Within DFT (r2SCAN), N on O's site near the interface of amorphous HfO2 on amorphous In2O3 (5.5 Å into the amorphous In2O3 from interface 1) (remark: one site in one model; a metastable level in HSE06; the glass itself may hold the carrier; includes a wider rearrangement of the stack; a lower state of another sort isn't counted; an unsure charge correction; the same calculation in HSE06 missed its lab check) is found to have a thermodynamic transition level ε(+6/+5) relative to the valence band maximum of amorphous In$_2$O$_3$ of 0.21 eV.